Calculated properties

orthorhombic titanium monosilicide (Pnma, no. 62), Cd solute, chemical-potential range limited by precipitation of the pure elements or by vacancies forming spontaneously, without other compounds as competing phases
functional: DFT-r2SCAN
remark: not checked against measurements
equilibrium interstitial diffusion activation energy Q in the Ti-rich limit, measured from its lowest-energy site: 7.17 eV
equilibrium interstitial diffusion activation energy Q in the Si-rich limit, measured from its lowest-energy site: 5.87 eV

MoN (Pnma), Cl migration by the interstitial mechanism, at rest Cl takes a site of N and pushes that atom out, in the fastest direction, along [010], under 1 bar each of HCl and H2, as if the solution stayed dilute and no compound formed
functional: RPBE + harmonic transition-state theory on rescaled r2SCAN geometries and vibrations
remark: not checked against measurements; the defect's cell may have distorted, which slightly raises its energy; the small cell strains the interstitial, raising its energy; the small cell strains the saddle, raising its energy; an unconverged hop may be higher; a lower path may have been missed
common logarithm of the permeability coefficient in atoms per metre per second at 100 °C: -138.6
common logarithm of the permeability coefficient in atoms per metre per second at 400 °C: -69.4
common logarithm of the permeability coefficient in atoms per metre per second at 800 °C: -37.2

tetragonal ditungsten nitride (I41/amd, no. 141), Bi substitutional on N
functional: RPBE on r2SCAN geometries
remark: not checked against measurements; the host's order may not be its lowest
Bi impurity formation energy, referenced to bulk Bi and N2: 11.04 eV

α-cristobalite SiO2 (101) slab, NH2 coverage 4.9 nm⁻², etch step (*O)Si(OH)3 + H2O(g) → *OH + Si(OH)4(g) (H2O breaking the last Si-O back bond; once the site has reacted with 2 H2O), simulation box with 1.63 nm² in-plane area
functional: transition-state theory on HSE06-D3(BJ)//r2SCAN+rVV10
remark: r2SCAN+rVV10 missed its lab check on barriers; a lower path may exist; the surface is metastable, as it has a lower form
log10 of the reaction rate per free site in s⁻¹ from the gas phase at 1 Torr and 25 °C: -18.3
log10 of the reaction rate per free site in s⁻¹ from the gas phase at 1 Torr and 250 °C: -10.1
log10 of the reaction rate per free site in s⁻¹ from the gas phase at 1 Torr and 600 °C: -5.6
log₁₀[k(25 °C)/s⁻¹] for reaction from the adsorbed complex: -16.5
log₁₀[k(250 °C)/s⁻¹] for reaction from the adsorbed complex: -4.1
log₁₀[k(600 °C)/s⁻¹] for reaction from the adsorbed complex: 2.5

the transition state of the gas-phase protolysis Rh(EtCp)(CO)2 + HCOOH → Rh(HCOO)(CO)2 + EtCpH, singlet path; EtCpH: 1-ethylcyclopentadiene
functional: ωB97X-D3(BJ)
Rh···C separation in the bond undergoing cleavage: 2.34 Å
order of the breaking rhodium-carbon bond from Mayer analysis: 0.80
H···O separation in the bond undergoing cleavage: 1.21 Å
order of the breaking hydrogen-oxygen bond from Mayer analysis: 0.48
length of the developing rhodium–oxygen bond: 2.12 Å
Mayer bond index for the forming Rh-O bond: 0.33

an extra Pt atom in amorphous Ti37Al27C36, relaxed from the largest voids, mean over sites
functional: PBEsol on r2SCAN geometries
remark: the same calculation in r2SCAN missed its lab check; a learned potential made the glass; an estimate, as the glass settled further at some sites; single hops understate the barrier to diffusion
insertion energy at the transition state of the easiest hop, with respect to bulk Pt: -0.65 eV

galena (PbS) (Fm-3m), I on S's site
functional: r2SCAN+rVV10 with HSE06 band edges
remark: a further charge may be stable; this method missed its lab check
most positive stable charge: 1 e
lowest stable charge state q: 0.00 e

gaseous AlCl2(OPh), name: dichloro(phenoxo)aluminium
functional: G0W0@ωB97X-D3(BJ)//ωB97X-D3(BJ)
BE of occupied level 1 (levels counted from the highest, degeneracies grouped): 8.7 eV